Compound; Symmetry; Functional; Electronic density of states near the Fermi level (within about 0.2 eV) [states/eV per atom]; Average band velocity magnitude at EF [10⁵ m/s]
PdAuAgIn; I-4m2, #119; r²SCAN; 0.354; 10.35